{"compound": "orthorhombic SrCu2O3", "space_group": "Cmmm", "method": "DFT (r2SCAN)", "d_max from Cu to its first coordination shell [Å]": 1.967}
{"compound": "USAs", "space_group": "P4/nmm", "method": "PET-OMat-S (machine-learned potential)", "remark": "without LO-TO splitting", "highest-frequency Γ mode without LO–TO splitting [cm-1]": 273}
{"compound": "V2Ni3Pd3", "space_group": "Fmmm", "method": "r2SCAN+rVV10", "electronic DOS in a window of about ±0.2 eV centered on the Fermi energy [states/eV per atom]": 0.842, "spin polarization around the Fermi energy [%]": 90.82, "highest spin magnetic moment among all atomic sites [μB]": 1.503}
{"compound": "ScNiTiSi2", "space_group": "C2/m", "method": "PET-OMat-S (machine-learned potential)", "volume [A^3/atom]": 15.1}
{"compound": "tetragonal MnPtGa2", "space_group": "P4/mmm", "method": "MS-B86bl", "remark": "not the ground state; doubtful: it includes the strain energy of another functional's geometry", "enthalpy of formation [eV per atom]": -0.38}
{"compound": "rhombohedral CrNiF6", "space_group": "R-3", "system": "-1% biaxial strain parallel to (0001)", "method": "PET-OMat-S (machine-learned potential)", "volume [A^3/atom]": 12.5}
{"compound": "tetragonal CsKH2Br4", "space_group": "I422", "method": "DFT (r2SCAN)", "remark": "doubtful", "hole effective mass (harmonic mean over directions) [m_e]": 1.178}
{"compound": "monoclinic Hf3Zr2CrN6", "space_group": "P2/m", "system": "under uniaxial strain of +2% in the [100] direction, other dimensions fixed", "method": "DFT (r2SCAN)", "computed band-gap energy [eV]": 0.00}
{"compound": "scheelite LuVO4", "system": "+3% [110] uniaxial strain", "method": "HSE06+BSE", "reflectance R at λ = 589 nm [%]": 15.75, "refractive index at 589 nm": 2.316}
{"compound": "Ba2OTe", "space_group": "P4/nmm", "system": "-2% biaxial strain in the (001) plane", "method": "SCAN0", "computed band-gap energy [eV]": 3.50, "expt.": "unstrained Ba2OTe (P4/nmm): optical gap = 3.0 eV (approximate value)"}
{"compound": "orthorhombic CuCd2GaS4", "space_group": "Pmn21", "method": "DFT (r2SCAN)", "volume [A^3/atom]": 21.8}
{"compound": "Hf3Si5C8", "space_group": "P3m1", "method": "PET-OMAD-S (machine-learned potential)", "remark": "without LO-TO splitting", "highest-frequency Γ mode without LO–TO splitting [cm-1]": 867}
{"compound": "tetragonal MnNi2Al5", "space_group": "I4/mmm", "method": "DFT (LDA)", "electronic DOS in a window of about ±0.2 eV centered on the Fermi energy [states/eV per atom]": 0.352, "spin polarization around the Fermi energy [%]": -8.95, "highest spin magnetic moment among all atomic sites [μB]": 2.144}
{"compound": "tetragonal Mn7InN2", "space_group": "P4/mmm", "method": "DFT-PBEsol", "remark": "doubtful", "volume [A^3/atom]": 10.7}
{"compound": "trigonal SrMnTeO6", "space_group": "P312", "method": "DFT (r2SCAN)", "electron band mass [m_e]": 1.05}
{"compound": "Cd5Hg2Se2Te5", "space_group": "R3m", "method": "SevenNet-l3i5+D3(BJ) (machine-learned potential)", "volume [A^3/atom]": 33.1}
{"compound": "rhombohedral In2O3", "method": "DD-RSH-CAM", "computed lowest direct band-gap energy E_dir [eV]": 3.588, "expt.": "In2O3 (cubic, Ia-3): band gap = 2.8 eV"}
{"compound": "cubic HfZrAl4", "space_group": "F-43m", "method": "PET-OMAD-S (machine-learned potential)", "arithmetic mean of the Voigt and Reuss shear moduli [GPa]": 83.73, "Young's modulus (Voigt–Reuss–Hill average) [GPa]": 200.8, "elastic stiffness coefficient c11 [GPa]": 233.2, "elastic stiffness coefficient c12 [GPa]": 50.06, "elastic stiffness coefficient c44 [GPa]": 78.89, "polycrystalline Poisson's ratio ν (Hill average)": 0.199}
{"compound": "SnZrMoSe6", "space_group": "P3m1", "method": "DFT (r2SCAN)", "electronic DOS in a window of about ±0.2 eV centered on the Fermi energy [states/eV per atom]": 0.223}
{"compound": "hexagonal PF3", "space_group": "P63", "system": "P = 4 GPa", "method": "MVS", "remark": "doubtful", "hole effective mass (harmonic mean over directions) [m_e]": 6.665}
{"compound": "trigonal Mg6Rh2Pt", "space_group": "P-3m1", "system": "+2% biaxial strain parallel to (0001)", "method": "DFT-PBEsol", "reflectance R at λ = 589 nm [%]": 54.07, "refractive index at 589 nm": 2.459, "k at 589 nm": 3.074, "k at 193 nm": 1.502}
{"compound": "monoclinic TaW2Ti4Mo2", "space_group": "C2/m", "method": "DFT (r2SCAN)", "unit-cell edge length a [Å]": 13.04, "lattice parameter b [Å]": 4.530, "cell length c [Å]": 5.345, "density [g/cc]": 10.56, "mean distance to the closest neighbouring atom [Å]": 2.682, "β (conventional cell) [°]": 111.8}
{"compound": "MgHfO3", "space_group": "P4mm", "method": "rSCAN", "remark": "doubtful", "hole effective mass (harmonic mean over directions) [m_e]": 1.723}
{"compound": "Al2Cu", "space_group": "P-3m1", "method": "DFT (r2SCAN)", "electronic DOS in a window of about ±0.2 eV centered on the Fermi energy [states/eV per atom]": 0.296}